DFT results

Task: estimate the GGA-PBEsol result for SrPbCa2Zn2S6 [No. 38] (remark: doubtful: the cell and its end members may not have kept one structure).
Answer: energy relative to the composition-weighted average of PbCaZnS3 and SrCaZnS3 in their Cmcm forms 0.245 meV/atom